1. SO2Cl2 (space group Fdd2), element: O: BSE on r2SCAN redshift of the first oxygen K-edge peak from the conduction band onset by the Bethe-Salpeter equation 3.7 eV, linear dichroism in O K-edge XAS 4.173 Mb